Q: What does CCSD(T)//ωB97X-D3(BJ) give for the gas-phase abstraction pathway from Sn(CH3)4 + H to Sn(CH2)(CH3)3 + H2 (remark: the same calculation in ωB97M-V missed its lab check on activation energies; its basis overbinds saddles with such heavy atoms, so the barrier is probably too low)?
A: The activation enthalpy ΔH‡ at 298 K for the doublet pathway from isolated reactants is 38.8 kJ mol⁻¹.

Task: estimate the rev-vdW-DF2 result for Zr(C2H4)I3 adsorbed on the ZrAl3(110) surface, D0₂₃ structure, Al-terminated (remark: this method missed its lab check).
Answer: ΔE_f [Zr(s), CH4(g), HI(g), H2(g) reference] -4.83 eV

Task: estimate the r²SCAN result for the C_i-F_Ir defect pair (F off-center) in iridium (Ir) (space group No. 225) (108-site supercell, C–F distance 1.36 Å, 4 shared host neighbors, C coordinated by 4 Ir and F by 12 Ir) (remark: not checked against measurements; may include binding to the vacancy beside F; the interaction reaches far, so further shells and periodic images may matter).
Answer: binding energy E_b (positive values indicate an attractive interaction) 1.458 eV

Task: estimate the r²SCAN result for a free-standing (111) slab, 1.24 nm thick, of titanium disilicide (TiSi2) (space group No. 70) (shortest axis a, longest axis c, slab of 20 atomic planes terminated by Si on both sides, cut 0.28 Å above the next Si plane, top face carrying an ordered Cl layer at 4.4 atoms nm⁻²).
Answer: adsorption height of Cl relative to the highest film atom 2.00 Å and minimum distance between adsorbed Cl and its nearest Si neighbor 2.07 Å

Task: estimate the r²SCAN result for an O atom (bonded to 2 In and 1 Zn; to 2 In and 2 Zn without the defect; 3.23 Å from the defect) at an O vacancy holding one H (charge +1; as H on metal; the missing O was bonded to 2 In and 2 Zn; nearest metals Zn at 1.5 Å, In at 2.2 Å, In at 2.3 Å, Zn at 2.3 Å and Zn at 3.4 Å) in amorphous In-Ga-Zn oxide (In:Ga:Zn = 3:1:1) (remark: not checked against measurements; a learned potential made the glass; without the cell's charged background, about 0.2 eV higher per unit of positive charge; with the core hole its sign may differ).
Answer: O 1s binding energy shift without final-state effects, relative to the O average in the defect-free film -0.43 eV and initial-state contribution to the O 1s binding energy shift, referenced to the same atom with no defect present -0.33 eV

Q: What does r2SCAN+rVV10 give for the reaction N-H* + Zr(NMe2)4 → N-Zr(NMe2)3* + HNMe2 (first ligand exchange) on TiN(111) capped by a complete NH layer occupying the next N layer's sites (cell cross-section 0.93 nm² parallel to the surface) (remark: crowded by its periodic images)?
A: The zero-point vibrational energy (ZPVE) correction to the barrier height, measured from the adsorbed state is -0.05 eV and the ZPE contribution to the saddle-point energy relative to the separated reactants is -0.04 eV.

Task: estimate the r²SCAN result for decohesion at a (100) layer of hafnium atoms substituting for molybdenum in molybdenum (Mo) (space group No. 229) (Hf in the uncleaved crystal, Hf areal density 2.52 nm⁻², i.e. 1 per 4 primitive 2D cells, uncharged cell, interlayer spacing 1.58 Å at the cut) (remark: r2SCAN probably overstates the clean faces' magnetism).
Answer: Hf Bader charge 1.14 e, nearest Hf–Mo separation 2.774 Å and elongation along the sheet normal 0.06 Å

Q: What does rev-vdW-DF2//r2SCAN+rVV10 give for the reaction Al* + F* + SiBr4(g) → AlBr* + SiFBr3(g) at a top Al atom (originally bonded to 6 F) on (01-12) surface of α-AlF3 at its hexacoordinate site (simulation cell with a 1.92 nm² cross-section parallel to the surface) (remark: not checked against measurements)?
A: The ligand-uptake reaction energy is -0.10 eV.

Q: What does PBEsol ΔSCF on r2SCAN+rVV10 geometries give for a C atom (in C14H18Ru; bonded to H, 2 C and Ru; one of 4 alike) of reacted Ru(EtCp)2 (rearranged) on clean (0001) surface of ruthenium (surface coverage 0.99 nm⁻²) (remark: not checked against measurements; other products may be lower)?
A: The core-level C 1s binding-energy shift (relative to C bonded to H, 2 C and Ru in gaseous Ru(EtCp)2, a mean over 8 such atoms, after adding the adsorbate-free surface's work function) is -0.25 eV.

Task: estimate the r²SCAN result for a nearest-neighbor Va_In–Be_In pair in indium(III) phosphide (InP) (most stable configuration on the diffusion path) (remark: the pair may not be bound; this method missed its lab check).
Answer: minimum eigenvalue of the elastic dipole tensor P(q = -4), electron chemical potential at the VBM (positive for a defect that expands the host) -17.8 eV, elastic dipole tensor, middle principal component, q = -4, E_F at VBM, positive if the defect expands the lattice -17.1 eV and largest eigenvalue of the defect force-dipole tensor at charge -4, with the Fermi level at the valence band edge (positive when the defect expands the lattice) -15.8 eV

Task: estimate the r2SCAN+rVV10 result for an F atom (bonded to H, and to Zr of the surface; donating an H bond to O) of intact adsorbed HF on clean (-111) face of ZrO2 in the monoclinic phase (surface coverage 0.75 nm⁻²) (remark: at best metastable, as a reacted form is lower).
Answer: bonded F–H distance 0.99 Å, bond length between adsorbate F and surface Zr 2.45 Å, H···O distance of the donated hydrogen bond 1.52 Å and height along the surface normal, measured from the adsorbate-free slab's topmost heavy atom 1.4 Å

Task: estimate the r2SCAN+rVV10 result for Ho-substituted m-phase Hf0.5Zr0.5O2 (P21/c) with a Ho cation fraction of 12.5% and a compensating O-vacancy fraction of 3.12% (zero external stress, random alloy modelled by one Hf14Zr14Ho4O62 SQS) (remark: not checked against measurements).
Answer: Hill average of the bulk modulus, K_H 185 GPa and G_VRH 89 GPa